According to r2SCAN+D3(BJ), Pt$_{2}$S$_{8}$VZr (No. 156) has a magnetic moment of 0.09 μ_B/atom.

According to PBEsol, GdRbSSe (No. 10) has a magnetic moment of 1.75 μ_B/atom.

At the PBEsol+SOC level, FeRu$_{3}$ (No. 139) shows a magnetic moment of 0.00 μ_B/atom.

According to PBEsol, Br$_{4}$MnRb$_{2}$ (No. 69) (+2% uniaxial strain along [001], other dimensions held) has a magnetic moment of 0.00 μ_B/atom.

At the N12 level, CoCu$_{3}$In$_{4}$ (No. 123) shows a magnetic moment of 0.09 μ_B/atom.

According to HSE06, HgCoC4N4Se4 (I-4) (+0.8% biaxial strain in the (001) plane) has a magnetic moment of 0.21 μ_B/atom.

At the PBEsol level, FePd$_{2}$Se$_{2}$ (No. 72) (-1.6% uniaxial strain along [010]) shows a magnetic moment of 0.00 μ_B/atom.

At the PBEsol level, scheelite gadolinium orthoniobate (+2.4% biaxial strain in the (001) plane) shows a magnetic moment of 1.17 μ_B/atom.